First-principles data

* Sn₄HgSe₅ (space group I4/mmm), in the unit cell of Pb₄HgSe₅: GAM D(E) averaged from about 0.2 eV below to about 0.2 eV above E_F 0.339 states/eV per atom
* Ag₂Te₂S (space group C2/m), uniaxial [010] strain of -1.5%: DFT-PBEsol D(E) averaged from about 0.2 eV below to about 0.2 eV above E_F 0.419 states/eV per atom, ΔE vs. the undeformed cell 0.212 meV/atom, stress along the uniaxial loading direction (positive for tension) -0.240 GPa
* HfTi₂C₂ (space group P3m1), under 5 GPa: DFT-PBEsol D(E) averaged from about 0.2 eV below to about 0.2 eV above E_F 0.359 states/eV per atom
* V2FeCo3 (space group C2), +4.5% biaxial strain in the (001) plane: DFT-r2SCAN (remark: doubtful) D(E) averaged from about 0.2 eV below to about 0.2 eV above E_F 1.015 states/eV per atom, spin polarization near the Fermi level -39.61 %, maximum local spin moment 2.629 Bohr magnetons
* Ca₂W₂N₅ (space group C2/m), in the unit cell of Sr₂W₂N₅: DFT-PBEsol D(E) averaged from about 0.2 eV below to about 0.2 eV above E_F 0.216 states/eV per atom
* FeIr₄In₃ (space group P4/mmm), +1.2% biaxial strain parallel to (001): DFT-r2SCAN D(E) averaged from about 0.2 eV below to about 0.2 eV above E_F 0.351 states/eV per atom, spin polarization near the Fermi level -30.31 %, maximum local spin moment 3.528 Bohr magnetons, orbital contribution to the magnetic moment of the most magnetic element 0.096 Bohr magnetons, ΔE vs. the undeformed cell 1.723 meV/atom, mean in-plane stress (negative in compression) 0.957 GPa
* RuIr₈ (space group I4/mmm): MGGAC D(E) averaged from about 0.2 eV below to about 0.2 eV above E_F 0.799 states/eV per atom
* Fe2PtAgNi4 (space group P4/mmm): DFT-HSE06 D(E) averaged from about 0.2 eV below to about 0.2 eV above E_F 0.222 states/eV per atom, spin polarization near the Fermi level -10.66 %, maximum local spin moment 3.622 Bohr magnetons
* Y2Co2CIn2 (space group C2/m), at 10 GPa: DFT (LDA) D(E) averaged from about 0.2 eV below to about 0.2 eV above E_F 0.619 states/eV per atom
* LaHfAgN (space group Cmcm): AM05 D(E) averaged from about 0.2 eV below to about 0.2 eV above E_F 0.478 states/eV per atom
* Ta₅AgIn₄ (space group P4/mmm), in the unit cell of Hf₅AgIn₄: DFT (LDA) D(E) averaged from about 0.2 eV below to about 0.2 eV above E_F 0.628 states/eV per atom
* C40 VSi₂, -0.5% biaxial strain parallel to (112̄0): MS-B86bl D(E) averaged from about 0.2 eV below to about 0.2 eV above E_F 0.551 states/eV per atom, ΔE vs. the undeformed cell 0.910 meV/atom, mean in-plane stress (negative in compression) -2.507 GPa
* CaIn₂ (space group P6₃/mmc), +4.5% biaxial strain parallel to (112̄0): DFT-PBEsol D(E) averaged from about 0.2 eV below to about 0.2 eV above E_F 0.189 states/eV per atom, ΔE vs. the undeformed cell 24.09 meV/atom, mean in-plane stress (negative in compression) 3.027 GPa
* MgMnSi (space group P4/nmm), -1.2% uniaxial strain along [001]: DFT-PBEsol D(E) averaged from about 0.2 eV below to about 0.2 eV above E_F 0.529 states/eV per atom, spin polarization near the Fermi level -11.43 %, maximum local spin moment 1.773 Bohr magnetons, magneto-crystalline anisotropy energy per atom (positive values indicate an easy axis) 0.077 meV/atom, magnetocrystalline anisotropy energy per unit volume (positive values favor an easy axis) 0.826 MJ/m³, orbital contribution to the magnetic moment of the most magnetic element 0.025 Bohr magnetons
* EuRuAs (space group P4/nmm): rVV10+SOC D(E) averaged from about 0.2 eV below to about 0.2 eV above E_F 1.670 states/eV per atom, maximum local spin moment 6.542 Bohr magnetons, maximum absolute site-resolved orbital moment m_orb 0.354 Bohr magnetons
* PuSbTe (space group P4/nmm): DFT-PBEsol D(E) averaged from about 0.2 eV below to about 0.2 eV above E_F 2.258 states/eV per atom, spin polarization near the Fermi level 89.15 %, maximum local spin moment 4.873 Bohr magnetons
* Ta₆Mo (space group I4/mmm), (110) in-plane biaxial strain of -4.5%, no out-of-plane cell relaxation: DFT-r2SCAN D(E) averaged from about 0.2 eV below to about 0.2 eV above E_F 1.018 states/eV per atom, ΔE vs. the undeformed cell 114.4 meV/atom, mean in-plane stress (negative in compression) -25.51 GPa
* WSnS₄ (space group Cm), in the unit cell of WSnSe₄: rVV10 D(E) averaged from about 0.2 eV below to about 0.2 eV above E_F 0.382 states/eV per atom
* MnCoZn2 (space group I4/mmm), at 3 GPa: DFT-r2SCAN D(E) averaged from about 0.2 eV below to about 0.2 eV above E_F 0.272 states/eV per atom, Fermi-surface average of v_F 7.111 10⁵ m/s, spin polarization near the Fermi level -9.70 %, maximum local spin moment 3.646 Bohr magnetons, orbital contribution to the magnetic moment of the most magnetic element 0.007 Bohr magnetons
* GeSeTe, atomically thin sheet, biaxially strained in plane by +0.5%: DFT-PBEsol D(E) averaged from about 0.2 eV below to about 0.2 eV above E_F 0.544 states/eV per atom, ΔE vs. the undeformed cell 0.337 meV/atom, average in-plane stress (tensile positive) 0.434 N/m
* Cu2InGa4 (space group C2/m), on the lattice of Ag2InGa4: optB88-vdW D(E) averaged from about 0.2 eV below to about 0.2 eV above E_F 0.379 states/eV per atom
* TaRh (space group Pm3̄m), in the unit cell of ScRh: MGGAC D(E) averaged from about 0.2 eV below to about 0.2 eV above E_F 1.446 states/eV per atom, Fermi-surface average of v_F 4.274 10⁵ m/s
* Zr₃Rh₂Ga₄ (space group P6̄): vdW-DF3-opt1 D(E) averaged from about 0.2 eV below to about 0.2 eV above E_F 0.372 states/eV per atom
* Pd₇Ge (space group Fm3̄m): DFT-HSE06 D(E) averaged from about 0.2 eV below to about 0.2 eV above E_F 0.629 states/eV per atom